When a sheet of NbTe2 [P-6m2] (3 layers) is calculated with HSEsol, the work function Φ is 5.3 eV.

Experimentally, OsSi (P213) has a band gap of 0.34 eV (cubic). When FeSi-type OsSi [P213] is calculated with PBEsol, the calculated VBM–CBM gap is 0.5 eV.

We ran PBEsol on neutral interstitial magnesium (Mg(i)) in Mg3MnN3 [P-3] (42 atoms per supercell, pure elements as reference) and found that its energy of formation is 1.7 eV.

We ran optB86b-vdW on Pd substituting for Au in Y5Ru2Au [Fmmm] (1 in 4) and found that its density of states N(E) averaged over approximately EF ± 0.4 eV is 0.811 states/eV per atom.

When cubic Mn2FeGa is calculated with PBEsol+SOC (remark: doubtful), the density of states N(E) averaged over approximately EF ± 0.2 eV is 0.970 states/eV per atom, the max. atomic spin moment ms is 2.547 μ_B and the largest orbital moment magnitude on any atom is 0.030 μ_B.

When La2Zn4GaAl3 [C222] is calculated with HSE06, the density of states N(E) averaged over approximately EF ± 0.4 eV is 0.249 states/eV per atom.

When the (1 1 0) MgZrPdCu surface [F-43m] (thickness t = 11.3 Å) is calculated with mBEEF (remark: doubtful), the density of states N(E) averaged over approximately EF ± 0.2 eV is 0.712 states/eV per atom.

We ran r2SCAN on the (1 0 0) Ru4Ir4Ni surface [I4/mmm] (thickness t = 8.0 Å) and found that its density of states N(E) averaged over approximately EF ± 0.2 eV is 1.258 states/eV per atom.